Simulation summary

Q: What does r²SCAN give for a P-on-O substitution in α-aluminum(III) oxide (charge +1, atom: O with 1 P at 1.84 Å and 3 Al at 1.92 to 2.09 Å, 1.8 Å from the defect)?
A: The ground-state Bader charge of O is -1.57 e and the change in O Bader charge relative to the perfect crystal is 0.10 e.

Task: estimate the harmonic transition-state theory on RPBE//rev-vdW-DF2 result for the bond-breaking step that turns adsorbed AlH2 into adsorbed AlH plus hydrogen adatom on Al/Sc-terminated Al3Sc(111).
Answer: log10 of the forward rate coefficient in s⁻¹ at 200 °C 9.1, log10 of the forward rate coefficient in s⁻¹ at 300 °C 9.8, log10 of the forward rate coefficient in s⁻¹ at 400 °C 10.3 and log10 of the reverse rate constant in s⁻¹ at 300 °C, per site at unit coverages 8.8

Task: estimate the ωB97X-D3(BJ) result for a reaction intermediate of MoOF4 + AlCl3 → MoOClF3 + AlCl2F (ligand exchange, gas phase) (singlet spin state, old bonds retained alongside the new).
Answer: ΔS(298 K, 1 bar) relative to separated reactants -164.5 J/(mol K) and sum of Hirshfeld charges on the atoms of the first reactant 0.06 e

Task: estimate the HSE06 on r2SCAN geometries result for glide on (111) with slip vector 1/2[1-10] in indium monophosphide (InP) (F-43m, cubic) (shuffle-type slip, interplanar direction compressed by 3%, energy counted with the work against the fixed normal stress) (remark: not checked against measurements).
Answer: γus (normal and lateral relaxation) 890 mJ/m²

Q: What does LAK on r2SCAN geometries give for an O atom (neighbours Ga at 1.87 Å (which has 3 O), Zn at 2.00 Å (4 O), Zn at 2.04 Å (4 O), Zn at 2.36 Å (4 O); 2.7 Å from the defect) at an O vacancy holding one H (charge 0; as H on metal; the missing O was bonded to 1 Ga and 2 Zn; nearest metals Zn at 1.8 Å, Zn at 2.1 Å, Zn at 2.7 Å, Zn at 2.8 Å and Ga at 2.8 Å) in amorphous gallium zinc oxide with an atomic Ga:Zn ratio of 1:5 (remark: not checked against measurements; a learned potential made the glass; the structure isn't a minimum in HSE06; this form is never the stable one in HSE06)?
A: The oxygen-17 isotropic hyperfine coupling (HFC) is -89.0 MHz, the principal value of A(¹⁷O) with the smallest magnitude is -67.0 MHz, the intermediate-magnitude principal value of the ¹⁷O hyperfine tensor is -68.0 MHz and the ¹⁷O hyperfine tensor eigenvalue of greatest magnitude is -132 MHz.

Task: estimate the HSE06 result for a Zn-on-B substitution in cubic boron monoarsenide (remark: this charge state isn't settled).
Answer: shortest Zn–As bond length, q = +1 2.24 Å and off-centre displacement of the Zn atom at charge +1 0.05 Å

Q: What does HSE06-D3(BJ)//r2SCAN+rVV10 give for the reaction N-H* + Hf(NMe2)4 → N-Hf(NMe2)3* + HNMe2 (Hf(NMe2)4 = tetrakis(dimethylamido)hafnium) at a full inhibitor layer of acetic acid (bound by AcOH + NH2* → C2H3O2* + NH3; 4.3 per nm²), less one molecule per cell, on a-Si3N4 with 4.3 NH2/nm² and 4.3 NH/nm² (cell footprint 1.16 nm²) (remark: not checked against measurements; its edge-sharing tetrahedra may be unusually reactive; one patch of a glass that a learned potential made; the slab has a lower form)?
A: The ETS relative to the separated reactants is 0.23 eV, the activation barrier from the adsorbed state is 1.30 eV, the change in transition-state energy due to the inhibitor (inhibited − uninhibited, most favorable site on each) is 1.16 eV, the energy change of reaction from isolated reactants to adsorbed products is -0.92 eV and the net reaction energy with reactants and products at infinite separation is -0.92 eV.

Q: What does r2SCAN+rVV10 give for polar orthorhombic (Pca21) ZrO2 with Mg on 3.12% of the cation sites and compensating vacancies on 1.56% of the O sites ((111) film at +3% biaxial strain, one quasi-random Zr31MgO63 cell) (remark: the polar phase is strongly distorted)?
A: The ⟨Z*⟩ of Mg is 2.29 e, the ⟨Z*⟩ of Zr is 5.34 e and the ⟨Z*⟩ of O is -2.66 e.

Q: What does DD-RSH-CAM give for Sn on Al's site in rhombohedral LaAlO3 (R-3c) (remark: a further charge may be stable; this method missed its lab check)?
A: The highest thermodynamically stable charge state is 1 e and the lowest stable charge state is 0.00 e.

Q: What does scalar-relativistic PBE0 give for an isolated Ir⁰–Pb⁰ atom pair (lowest state found, referenced to the free atoms) (remark: not checked against measurements)?
A: The potential energy of interaction with the atoms 0.45 Å apart is 8212.6 eV, the potential energy of interaction with the atoms 0.5 Å apart is 5702.8 eV, the potential energy of interaction with the atoms 0.6 Å apart is 2979.8 eV, the potential energy of interaction with the atoms 0.7 Å apart is 1674.8 eV, the potential energy of interaction with the atoms 0.8 Å apart is 982.6 eV and the potential energy of interaction with the atoms 0.9 Å apart is 596.9 eV.

Task: estimate the r2SCAN-D4//ωB97X-D3(BJ) result for e + ZrH3(SH) → ZrH2(SH)⁻ + H (gas-phase dissociative attachment, rearranged anion) (remark: not checked against measurements).
Answer: thermochemical onset at 0 K -0.17 eV

Q: What does LAK on r2SCAN geometries give for a Zn atom (bonded to 4 O; 2.94 Å from the defect) at an O vacancy holding one H (charge +1; as H on metal; the missing O was bonded to 3 Ga; nearest metals Ga at 2.0 Å, Ga at 2.4 Å, Ga at 2.5 Å, Ga at 3.1 Å and Zn at 3.5 Å) in amorphous gallium zinc oxide with an atomic Ga:Zn ratio of 5:1 (remark: such values missed their lab check; a learned potential made the glass)?
A: The ⁶⁷Zn NMR quadrupolar coupling parameter C_Q is -24.7 MHz.